Computed values

Within DFT-r2SCAN, TaCoCu2 in Pmmn is found to have an electronic density of states near the Fermi level (within about 0.4 eV) of 0.487 states/eV per atom.
Within r²SCAN+D3(BJ)-ATM, Ti2MgZnGa2 in P-6m2 (1/1 superlattice) is found to have an electronic density of states near the Fermi level (within about 0.4 eV) of 0.485 states/eV per atom.
Within DFT-HSE06, BaSrMg4Cu2In2 in P4mm (1/1 superlattice) is found to have an electronic density of states near the Fermi level (within about 0.4 eV) of 0.524 states/eV per atom.
Within AM05, AlB2-type vanadium diboride in P6/mmm is found to have an electronic density of states near the Fermi level (within about 0.4 eV) of 0.399 states/eV per atom.
Within DFT-r2SCAN, Pd2NiPtSi2 in Pmm2 (3/3 superlattice) is found to have an electronic density of states near the Fermi level (within about 0.4 eV) of 0.200 states/eV per atom.
Within HSE12s, YGe2 in P6/mmm is found to have an electronic density of states near the Fermi level (within about 0.4 eV) of 0.412 states/eV per atom.
ordered PtIn1.5Ga0.5 in Pn-3m was studied in DFT-r2SCAN (remark: doubtful), where its electronic density of states near the Fermi level (within about 0.4 eV) equals 0.332 states/eV per atom.
NiPtGe4 in P21212 (2/2 superlattice) was studied in DFT-r2SCAN, where its electronic density of states near the Fermi level (within about 0.4 eV) equals 0.362 states/eV per atom.
Within EV93, ordered Hf0.5Ti0.5Br3 in P-31m is found to have an electronic density of states near the Fermi level (within about 0.4 eV) of 0.460 states/eV per atom.
ZnCoPd6 in P-3m1 (2 + 2 superlattice) was studied in DFT-r2SCAN, where its electronic density of states near the Fermi level (within about 0.4 eV) equals 0.966 states/eV per atom, its spin polarization near E_F equals -37.10 % and its maximum site-projected spin moment equals 2.203 Bohr magnetons.
Hf6PtPd in Pm-3 was studied in DFT-HSE06, where its electronic density of states near the Fermi level (within about 0.4 eV) equals 0.808 states/eV per atom.
Ti2Ir2SiGe in P-6m2 was studied in MS-PBEl, where its electronic density of states near the Fermi level (within about 0.4 eV) equals 0.632 states/eV per atom.
Zr2PtCo3Si2Ge2 in Pmm2 (1/1 superlattice) was studied in HISS, where its electronic density of states near the Fermi level (within about 0.4 eV) equals 0.285 states/eV per atom.
NiHgGa in P42/mmc was studied in WC (remark: doubtful: the average over energy may be far from the value at the Fermi level itself, and can even change the other way), where its electronic density of states near the Fermi level (within about 0.4 eV) equals 0.453 states/eV per atom.
Zr2Sc2Co3Ga in P4mm (2 + 2 superlattice) was studied in DFT (LDA), where its electronic density of states near the Fermi level (within about 0.4 eV) equals 0.780 states/eV per atom, its spin polarization near E_F equals 1.80 % and its maximum site-projected spin moment equals 0.463 Bohr magnetons.
TaTiIr2Rh2Zn2 in P-4m2 (2/2 superlattice) was studied in AM05 (remark: doubtful: the average over energy may be far from the value at the Fermi level itself, and can even change the other way), where its electronic density of states near the Fermi level (within about 0.4 eV) equals 0.329 states/eV per atom.
Rh3Ir in I4/mmm was studied in DFT (LDA), where its electronic density of states near the Fermi level (within about 0.4 eV) equals 1.255 states/eV per atom.
Within DFT (LDA), HfZrNi2Ge4 in P4mm is found to have an electronic density of states near the Fermi level (within about 0.4 eV) of 0.628 states/eV per atom.
Within mBEEF, SrGa3Al in I4mm is found to have an electronic density of states near the Fermi level (within about 0.4 eV) of 0.233 states/eV per atom.
Within DFT (LDA), MoRh2Al3 in P4/mmm is found to have an electronic density of states near the Fermi level (within about 0.4 eV) of 0.613 states/eV per atom and a maximum site-projected spin moment of 0.000 Bohr magnetons.
Within r²SCAN+rVV10, Hf2CoSb in P21/m is found to have an electronic density of states near the Fermi level (within about 0.4 eV) of 0.587 states/eV per atom.
Within DFT-PBEsol, Ta4CoNi in Cmme (1/1 superlattice) is found to have an electronic density of states near the Fermi level (within about 0.4 eV) of 0.911 states/eV per atom.
NbIr3 in P63/mmc was studied in WC, where its electronic density of states near the Fermi level (within about 0.4 eV) equals 0.427 states/eV per atom.
Within DFT-r2SCAN, BaCa2Zn2CdIn in R-3m (2 + 2 superlattice) is found to have an electronic density of states near the Fermi level (within about 0.4 eV) of 0.604 states/eV per atom.